pyrite-type platinum dibismuthide (Pa-3), (001)-oriented surface, 13.4 Å thick by rev-vdW-DF2 (remark: doubtful: it includes the strain energy of another functional's geometry) -> specific surface energy 0.79 J m-2
delta′-niobium mononitride, (10-10)-oriented surface, 7.7 Å thick by PET-OMat-S (machine-learned potential) -> specific surface energy 1.74 J m-2
Co2NiSi6 (I4/mmm), (101) surface, 3.7 Å film by PET-OMat-S (machine-learned potential) -> specific surface energy 1.53 J m-2
L10 PdNi, (110)-oriented surface, 11.3 Å thick by MEAM (force field) -> specific surface energy 1.72 J m-2
YSc4N5 (I4/m), (001)-oriented surface, 4.6 Å thick by PBE -> specific surface energy 1.02 J m-2
Cd5S3SeTe (R3m), (11-20) surface, 6.4 Å film by PBEsol -> specific surface energy 0.36 J m-2
rock-salt lithium chloride (Fm-3m), (110)-oriented surface, 5.4 Å thick by PBEsol -> specific surface energy 0.42 J m-2
Ga2CS (R3m), (11-20) surface, 3.5 Å film by PBE+D3(BJ) (remark: doubtful: it includes the strain energy of another functional's geometry) -> specific surface energy 0.95 J m-2
HfTiN (Pmn21), (100) surface, 4.7 Å film by BLYP (remark: doubtful: it includes the strain energy of another functional's geometry) -> specific surface energy 2.00 J m-2
TaSiC2 (R3m), (11-20)-oriented surface, 6.4 Å thick by r²SCAN (remark: doubtful: it includes the strain energy of another functional's geometry) -> specific surface energy 1.95 J m-2
InGa3N4 (Cm), (010)-oriented surface, 4.9 Å thick by PBEsol -> specific surface energy 1.72 J m-2
LiLa2TaO6 (P2_1/c), (010)-oriented surface, 11.5 Å thick by PBE (remark: doubtful: it includes the strain energy of another functional's geometry) -> specific surface energy 0.93 J m-2
CsRbClI (R3m), (11-20) surface, 5.1 Å film by PBEsol (remark: doubtful: it includes the strain energy of another functional's geometry) -> specific surface energy 0.14 J m-2
A-type scandium(III) oxide, (0001)-oriented surface, 16.7 Å thick by PET-OMat-S+D3(BJ) (machine-learned potential) -> specific surface energy 0.83 J m-2
elemental silver, (001)-oriented surface, 12.4 Å thick by LDA (remark: doubtful: it includes the strain energy of another functional's geometry) -> specific surface energy 1.25 J m-2; vs observed: Ag (Fm-3m): mean surface energy = 1.14 J/m² (crystal-vapor)
PbHgS2 (R3m), (11-20)-oriented surface, 8.2 Å thick by LAK (remark: doubtful: it includes the strain energy of another functional's geometry) -> specific surface energy 0.24 J m-2